DFT results

r²SCAN+rVV10 run on TlGeVCl6 in P312, neutral Li in an interstitial position, 27-atom cell finished: computed largest gap near EF = 1.810 eV, computed HOMO-LUMO energy gap ΔEHL = 0.000 eV
PBEsol run on CaFeC(101) slab in P4/nmm, 12.6 Å film finished: computed bandgap = 0.0 eV
r²SCAN+SOC run on HfGe2 in Cmcm (remark: doubtful: it includes the strain energy of another functional's geometry) finished: formation enthalpy = -0.5 eV per atom
PBEsol run on In5Sn2Bi4 in P2/m, neutral Bi-on-In antisite (site 2 of 3), 33-atom cell finished: average outward relaxation of the first-neighbor shell around the defect = 0.036 Å, maximum change in position of a host atom = 0.238 Å
WC run on ScPtGe(001) slab in Pnma, 7.4 Å film finished: D(E) averaged from about 0.2 eV below to about 0.2 eV above EF = 0.544 states/eV per atom
HSE06 run on InGa3N2As2 in Pm finished: D(E) averaged from about 0.4 eV below to about 0.4 eV above EF = 0.065 states/eV per atom
SOGGA run on NbRhNi2 in Pmmn (remark: doubtful: it includes the strain energy of another functional's geometry) finished: formation enthalpy = -0.4 eV per atom
r²SCAN+rVV10 run on 2H-MoTe2, Ir at the Mo position, 1 in 8 finished: ΔE_sub = 1.6 eV
PBEsol run on MoPt5(010) slab in Cmmm, 5.9 Å film finished: surface energy γ = 2.0 J/m2
mTASK run on In4Ga3PAs6 in P1, neutral Ga monovacancy (site 3 of 3), 28-atom cell finished: computed largest gap near EF = 1.021 eV, computed HOMO-LUMO energy gap ΔEHL = 0.000 eV
PBEsol run on Ag2ZnGeTe4 in I-4, vanadium at the Ge position, 1 in 4 finished: total spin moment ms of the cell = 1 μ_B, max. atomic spin moment ms = 1.270 μ_B
MS-B86bl run on CaY4Rh5 in P4/mmm, (101) surface, 10.0 Å film finished: D(E) averaged from about 0.2 eV below to about 0.2 eV above EF = 0.535 states/eV per atom
HSE06 run on KGeTe3 in P-1, Rb at the K position, 1 in 6 (remark: doubtful: it includes the strain energy of another functional's geometry) finished: ΔE_sub = -0.1 eV
HSE06 run on IrB in Cmcm, (100) surface, 10.1 Å film finished: workfunction = 5.0 eV
PBEsol run on Al4AsSb3 in P3m1, neutral As monovacancy, 72-atom cell finished: computed HOMO-LUMO energy gap ΔEHL = 0.000 eV
PBEsol run on Hf3Zn2(101) slab in P4/mmm, 6.3 Å film finished: surface energy γ = 2.0 J/m2
PBEsol run on Cr4GeC2As(11-20) slab in P-6m2, 5.9 Å film finished: average nearest-neighbor distance = 2.055 Å, film thickness measured between the outermost atomic centers = 5.200 Å, minimum interatomic distance = 1.891 Å
r²SCAN run on Ti5Ge3 in Fmmm, neutral Ge vacancy (9-fold site), 32-atom cell finished: average outward relaxation of the first-neighbor shell around the defect = -0.002 Å, maximum change in position of a host atom = 0.116 Å
PET-MAD-S 1.6 (machine-learned potential) run on Zr2TiPd4Sb4 in I-42m finished: formation enthalpy = -0.7 eV per atom
HSE06 run on GeS2(010) slab in Fdd2, 15.0 Å film finished: VBM depth below vacuum = 7.0 eV
PBEsol run on IrNi4 in I4/m finished: computed bandgap = 0.0 eV
r²SCAN run on SnSi3C2Ge2 in P3m1, (11-20) surface, 7.2 Å film finished: electron affinity (EA) = 4.5 eV
r²SCAN+D3(BJ)-ATM run on WZn6 in Fm-3m (remark: doubtful) finished: D(E) averaged from about 0.4 eV below to about 0.4 eV above EF = 0.474 states/eV per atom
r²SCAN+rVV10 run on Ba2LaRuO6 in P-1, Ir substituting for Ru, 1 in 4 (remark: not the ground state) finished: computed largest gap near EF = 0.217 eV, computed HOMO-LUMO energy gap ΔEHL = 0.095 eV
SevenNet-0 (machine-learned potential) run on Pd2Te3(11-20) slab in R-3m, 6.0 Å film finished: surface energy γ = 0.2 J/m2
HSE06 run on Ag2HgSiSeTe3 in Cm finished: minimum interatomic distance = 2.261 Å
vdW-DF3-opt2 run on Ru3CuAl6 in Amm2 finished: D(E) averaged from about 0.4 eV below to about 0.4 eV above EF = 0.342 states/eV per atom
PBEsol run on Hf2Co3Al in P63/mmc finished: elastic stiffness c33 = 326.8 GPa, elastic stiffness c44 = 41.49 GPa, Hill-averaged Poisson ratio = 0.318, polycrystalline longitudinal sound velocity = 5.062 km/s, transverse acoustic velocity vT in polycrystalline form = 2.617 km/s, elastic Debye temperature θD = 364.8 K
HSE06 run on Mg5AgSn4(110) slab in P4/mmm, 9.4 Å film finished: computed bandgap = 0.0 eV
PBEsol+DMFT run on CuSnS3 in P21/m finished: long-time d-shell moment in the paramagnet (maximum over sites) = 0.052 μ_B, largest instantaneous d-shell magnetic moment = 0.504 μ_B, quasiparticle mass renormalization = 1.031
PET-OMat-S (machine-learned potential) run on Fe2Cu4AlIn7 in C2 finished: compression modulus = 70 GPa
HSE06 run on ZrNbGa(100) slab in I4/mmm, 3.8 Å film finished: computed bandgap = 0.0 eV